Task: estimate the r²SCAN+rVV10 result for a free-standing (101) slab of tetragonal (P42/nmc) ZrO$_2$ with 6 cation layers (hkl with respect to a = 3.6 Å, b = 3.6 Å, c = 5.2 Å, both faces with 2 adsorbed H$_2$O, 2 Y on Zr sites and 1 O vacancy per 45 Å² supercell, dopants at the film centre) (remark: not checked against measurements).
Answer: ECN_av(Y) 7.5, average bond length d$_{avg}$ at the Y site 2.334 Å, mean QTAIM charge of Y 2.26 e, nearest-neighbor Y–Y distance 3.59 Å, closest Y-to-O-vacancy distance 4.04 Å and average change in bond vectors far from the dopants 0.06 Å